Computed values

Formula; System; Functional; Remark; Reaction energy of filling the O vacancy (negative if favourable) (from ½F2, charge 0 when empty and +1 when filled, Fermi level at the conduction band minimum) [eV]
F on O's site in amorphous InGaZnO4 (cooled at 3 K/ps); at an O site originally bonded to Zn at 1.96 Å, Ga at 2.02 Å, In at 2.19 Å, In at 2.26 Å; HSE06 (relaxed in HSE06); "a learned potential made the glass; not checked against measurements; one site in one model"; -4.67